Computed values

Q: What does GGA-PBEsol give for GaAl4P2As3 (space group #119) (-1.5% [110] uniaxial strain)?
A: The strain energy is 1.171 meV per atom and the uniaxial stress σ (positive in tension) is -1.127 GPa.

Task: estimate the rVV10 result for CuC2NH2Br (space group P-1) (-1.2% biaxial strain in the (010) plane).
Answer: strain energy 0.258 meV per atom and mean in-plane stress (negative in compression) -0.239 GPa

Task: estimate the MS0 result for cubic diamond (C) (+2.4% [111] uniaxial strain).
Answer: strain energy 11.89 meV per atom and uniaxial stress σ (positive in tension) 28.29 GPa

Q: What does GGA-PBEsol give for alpha-WO3 (space group #129) (applied [001]–[110] shear of +3%)?
A: The strain energy is 2.320 meV per atom and the τ is 1.786 GPa.